{"formula": "Al at the Σ17 (530)[001] symmetric tilt grain boundary in bcc Mo", "case": "one solute atom per 0.87 nm²", "xc": "RPBE", "remark": "the same calculation in r2SCAN missed its lab check", "impurity segregation energy from substitutional solution in bulk molybdenum, energetically most favourable site (negative if bound) [eV]": -0.13}